Calculations on Ni4Ga3Si (space group R3, No. 146) with r2SCAN meta-GGA yield a small-sphere absorption in water over the 400–700 nm range of 13 μm²/μm³ and a small-sphere absorption in water over the 700–1350 nm range of 4.8 μm²/μm³.
Calculations on SrAg2ZrCl8 (space group P-1) with r2SCAN+rVV10 yield an electron density-of-states effective mass of 3.8 m_0, a CB effective density of states at 300 K of 1.9e+20 cm^-3, a CB1–CB2 separation of 0.06 eV, an effective mass of a hole (m*h) of 5.5 m_0, a density of states effective mass of holes of 8.4 m_0 and an effective density of states in the valence band at 300 K of 6.1e+20 cm^-3.
Calculations on RbLi2NbS4 (space group I-42m, No. 121) with r2SCAN+rVV10 yield a volume of 24.3 Å^3/atom.
Calculations on AgPS2 (space group R-3, No. 148) with r2SCAN meta-GGA yield a bulk modulus K of 34 GPa.